Computed values

We ran r²SCAN on Ag2 F8 Ir1 Sr1 in P2/m and found that its ⟨d_NN⟩ (Sr site, 8-fold coordination) is 2.536 Å.